With vdW-DF2, we obtain for Sc5SiSe2S3 [C2/m] (remark: doubtful: it includes the strain energy of another functional's geometry) a formation energy referenced to the C2/m phases of Sc5SiSe5 and Sc5SiS5 of 13.46 meV atom⁻¹.